We ran r2SCAN molecular dynamics on the recoil ejection of H from the surface of Si0.5Ge0.5(100), with OH on each dimer's Si and H on its Ge, on alternate sides of the row (kick along the outward normal to the H atom, which has 1 H-O bond to the surface and is outermost, 1.22 nm² cell at 0 K, one trajectory after a recoil of 5.239 eV) and found that its magnetization integrated over the atomic spheres of the H at 1.81 fs is 0.00 μ_B, its magnetization integrated over the atomic spheres of the H at 4.31 fs is 0.20 μ_B, its magnetization integrated over the atomic spheres of the H at 9.4 fs is 0.34 μ_B and its magnetization integrated over the atomic spheres of the H at 17.12 fs is 0.38 μ_B.
When TiO2 in the rutile structure with Nd on 1 of the Ti sites and F on 1 of the O sites in 8 formula units (lowest arrangement found, stress-free, space group P1, the ideal rutile cell's axes a ≤ b) is calculated with PBEsol (remark: the same calculation in PBEsol on the r2SCAN+rVV10 structure missed its lab check; the rutile cell is partly reconstructed), the aa component of the electronic dielectric tensor is 5.48, the ε_∞ (E ∥ b) is 5.43 and the high-frequency dielectric constant along c is 6.25.
When the gas-phase dissociative electron attachment e⁻ + Nb(NtBu)H3 → Nb(NtBu)H2 + H⁻ is calculated with B2GP-PLYP-D3(BJ)//ωB97X-D3(BJ) (remark: not checked against measurements), the 0 K thermochemical threshold energy is 2.52 eV.
When orthorhombic Ru5Si3 (Pbam, #55) is calculated with optB88-vdW//rev-vdW-DF2, the heat of formation is -0.34 eV/atom.
We ran vdW-DF2 on clean ZrN(100) with adsorbed SiH4 (coverage 0.73 per nm², intact) and found that its shortest bond from adsorbate Si to surface N is 1.77 Å.
When an isolated slab with 8 metal-atom layers built from bulk P42/nmc HfO2 in the (112) orientation (indexed on a 3.6 × 3.6 × 5.2 Å cell, with 1 HF taken up on each face per 36 Å² cell) is calculated with HSE06 on r2SCAN+rVV10 geometries (remark: this method missed its lab check; it may have no barrier to the lower form; sensitive to the arrangement of H; only metastable; the k-mesh can miss a band edge), the ionisation potential from the bulk valence band maximum averaged over the two faces is 9.55 eV.
We ran PBE0-D3(BJ) on gaseous Pd(CO)4 and found that its r(Pd-C) between the central atom and the ligand is 2.001 Å, its IAO partial charge of the central Pd atom is 0.60 e and its QTAIM charge on the central Pd is 0.32 e.
We ran harmonic transition-state theory on optB88-vdW//rev-vdW-DF2 on the reaction Ti(CH3CH(CH3)OH)(CH3CH(CH3)O)(NH)* → Ti(CH3CH(CH3)O)(NH)* + CH3CH(CH3)OH* on N/Ti-terminated TiN(100) (remark: the same calculation in rev-vdW-DF2 missed its lab check on barriers) and found that its log10 of the forward rate coefficient in s⁻¹ at 200 °C is 9.6, its log10 of the forward rate coefficient in s⁻¹ at 300 °C is 10.1 and its log10 of the forward rate coefficient in s⁻¹ at 400 °C is 10.4.
When CF3CO* → CF2CO* + F* on Ir(211) is calculated with rev-vdW-DF2 (remark: not checked against measurements), the reaction energy with each species adsorbed separately is -0.20 eV.
When AlN(10-10), with one OH on each top Al and one H on each top N, after adsorbing 6.5 HCl per nm² (0.93 nm² cell) is calculated with r2SCAN+rVV10 (remark: a rebuilt layer, which a real surface needn't reach; the starting surface has a lower form), the mean Bader charge before modification of surface Al bonded to 1 Cl of the added atoms is 2.52 e, the mean net atomic charge (Bader) after modification, surface Al with 1 added Cl neighbours is 2.51 e, the ⟨d(Al–N)⟩ of the intact back bonds before modification for surface Al bonded to 1 of the added Cl atoms is 1.892 Å and the final mean length of surviving Al–N back bonds at surface Al coordinated by 1 added Cl is 1.889 Å.
When atomic N adsorbed on Mo(321) precovered with 9.0 C per nm² (1.11 nm² cell) is calculated with r2SCAN+rVV10//rev-vdW-DF2 (remark: the same calculation in rev-vdW-DF2 missed its lab check on clean surfaces; the surface itself rearranges; the search may have missed a lower arrangement of the layer; may include a further rebuilding of the surface), the energy of formation from NH3(g) and H2(g) is -0.47 eV and the ΔΔE_ads vs. clean surface (positive = weaker binding) is 0.39 eV.
When an In atom (bonded to 5 O at 2.06 to 2.35 Å) in amorphous In-Ga-Zn oxide (In:Ga:Zn = 3:1:1) (defect-free, quenched sample 4) is calculated with r2SCAN (remark: such values missed their lab check, which had only other elements; a learned potential made the glass), the nuclear quadrupole interaction constant C_Q(¹¹⁵In) is -286 MHz and the quadrupolar asymmetry parameter η_Q is 0.31.
When [Ag(OH)(H2O)] in aqueous solution (linear, singlet) is calculated with B3LYP-D4/C-PCM with 12 explicit outer waters, the mean Ag–OH bond distance is 2.090 Å, the average silver–water bond length is 2.151 Å, the mean number of hydrogen bonds accepted from the solute by outer-shell water molecules is 2.5 and the mean H-bond count with outer waters (solute as acceptor) is 2.
When bis(ethylcyclopentadienyl)ruthenium adsorbed on a full inhibitor layer of (dimethylamino)trimethylsilane (bound by SiMe3(NMe2) + H* → SiC3H9* + C2H7N; 3.9 per nm²), less one molecule per cell, on amorphous Ta2O5 film surface with an areal OH density of 4.7/nm² (1.27 nm² cell) is calculated with transition-state theory on ωB97M-V//r2SCAN+rVV10 (remark: not checked against measurements; crowded by its periodic images; one patch of a glass that a learned potential made; the slab has a lower form; with estimated vibrations), the k_B T² d ln k_des/dT for molecular desorption at 250 °C is 0.69 eV, the log10 k_des (k_des in s⁻¹) for desorption of the intact molecule at 150 °C is 10.0, the log10 k_des (k_des in s⁻¹) for desorption of the intact molecule at 250 °C is 11.6 and the log10 k_des (k_des in s⁻¹) for desorption of the intact molecule at 350 °C is 12.6.
We ran transition-state theory on r2SCAN+rVV10 (no better than guessing on published processes) on the initial uptake of HfCl4 after the inhibitor bis(dimethylamino)dimethylsilane (100 Pa; a full layer wherever it stays) on bare Pt(111) versus amorphous SiO2 with 4.1 OH per nm² (precursor at 10 Pa) (remark: this method missed its lab check on sticking probabilities; first steps on ideal surfaces, not a film's selectivity; one patch of a glass that a learned potential made; the slab has a lower form; this approach missed its lab check on selectivity; uptake on Pt(111) may be too high; uptake on SiO2 is rough) and found that its log10 uptake rate on Pt(111) minus log10 uptake rate on SiO2 at 150 °C is 0.0, its log10 uptake rate on Pt(111) minus log10 uptake rate on SiO2 at 250 °C is 0.2 and its log10 uptake rate on Pt(111) minus log10 uptake rate on SiO2 at 350 °C is 0.7.
When an oxygen vacancy defect paired with a carbon-on-oxygen substitution in alpha-Al2O3 (charge +1, spin 1/2, about C1 symmetry, nucleus: O with 4 Al at 1.87 to 1.98 Å, 2.82 Å from the atom with the most spin) is calculated with HSE06, the principal component of A(¹⁷O) with the smallest absolute value is -6.62 MHz, the oxygen-17 hyperfine interaction tensor eigenvalue with the middle absolute value is -6.84 MHz, the oxygen-17 hyperfine interaction tensor eigenvalue farthest from zero is -15.6 MHz and the core-polarization contribution to the ¹⁷O isotropic hyperfine coupling constant is 1.97 MHz.